Calculated properties

- Ni₂O₆SbZn (R3): r2SCAN+U unscreened plasma frequency 0.29 eV, RMS Fermi velocity 1.15 ×10⁵ m/s, electrical resistivity times electron MFP 741 ×10⁻¹⁶ Ω m², spin polarization of the current 100 %
- CaGa₄Ir (Pmma): r²SCAN unscreened plasma frequency 3.73 eV, RMS Fermi velocity 6.72 ×10⁵ m/s, electrical resistivity times electron MFP 25.4 ×10⁻¹⁶ Ω m², ħω_p,min 3.15 eV, ωp,max 4.57 eV, ρλ product along the best axis 17.6 ×10⁻¹⁶ Ω m²
- Nb3NiAl2N (Fd-3m): r²SCAN unscreened plasma frequency 1.70 eV, RMS Fermi velocity 1.88 ×10⁵ m/s, electrical resistivity times electron MFP 34.6 ×10⁻¹⁶ Ω m²
- Ba2AuSn2 (C2/m): r²SCAN unscreened plasma frequency 1.92 eV, RMS Fermi velocity 2.73 ×10⁵ m/s, electrical resistivity times electron MFP 40.4 ×10⁻¹⁶ Ω m², ħω_p,min 1.29 eV, ωp,max 2.53 eV, ρλ product along the best axis 26.8 ×10⁻¹⁶ Ω m²
- Au₈GeIn₂ (Immm): r²SCAN unscreened plasma frequency 5.21 eV, RMS Fermi velocity 7.95 ×10⁵ m/s, electrical resistivity times electron MFP 15.3 ×10⁻¹⁶ Ω m², ħω_p,min 4.50 eV, ωp,max 6.16 eV, ρλ product along the best axis 11.3 ×10⁻¹⁶ Ω m²
- CoInMn₂ (Imm2): r²SCAN unscreened plasma frequency 2.57 eV, RMS Fermi velocity 3.38 ×10⁵ m/s, electrical resistivity times electron MFP 27.6 ×10⁻¹⁶ Ω m², ħω_p,min 1.38 eV, ωp,max 3.52 eV, ρλ product along the best axis 15.9 ×10⁻¹⁶ Ω m²
- Sc8Rh2Al (Imm2): r²SCAN unscreened plasma frequency 1.84 eV, RMS Fermi velocity 2.01 ×10⁵ m/s, electrical resistivity times electron MFP 31.1 ×10⁻¹⁶ Ω m², ħω_p,min 1.64 eV, ωp,max 2.07 eV, ρλ product along the best axis 26.1 ×10⁻¹⁶ Ω m²
- NiPdS₄ (C2/c): r2SCAN+rVV10 unscreened plasma frequency 0.59 eV, RMS Fermi velocity 1.94 ×10⁵ m/s, electrical resistivity times electron MFP 287 ×10⁻¹⁶ Ω m², ħω_p,min 0.41 eV, ωp,max 0.77 eV, ρλ product along the best axis 182 ×10⁻¹⁶ Ω m²
- AuLi₂Sb (F-43m): r²SCAN unscreened plasma frequency 1.56 eV, RMS Fermi velocity 5.62 ×10⁵ m/s, electrical resistivity times electron MFP 119 ×10⁻¹⁶ Ω m²
- Ca₂IrPtSn₄ (Amm2): r²SCAN unscreened plasma frequency 4.04 eV, RMS Fermi velocity 6.35 ×10⁵ m/s, electrical resistivity times electron MFP 20.5 ×10⁻¹⁶ Ω m², ħω_p,min 3.71 eV, ωp,max 4.20 eV, ρλ product along the best axis 17.7 ×10⁻¹⁶ Ω m²
- Ca₃Ga₂Sn₂ (Immm): r²SCAN unscreened plasma frequency 2.70 eV, RMS Fermi velocity 5.51 ×10⁵ m/s, electrical resistivity times electron MFP 38.6 ×10⁻¹⁶ Ω m², ħω_p,min 1.43 eV, ωp,max 3.16 eV, ρλ product along the best axis 25.4 ×10⁻¹⁶ Ω m²
- Ga₄Ti₃ (I4/mmm): r²SCAN unscreened plasma frequency 3.56 eV, RMS Fermi velocity 3.33 ×10⁵ m/s, electrical resistivity times electron MFP 13.9 ×10⁻¹⁶ Ω m², ħω_p,min 3.01 eV, ωp,max 4.47 eV, ρλ product along the best axis 9.45 ×10⁻¹⁶ Ω m²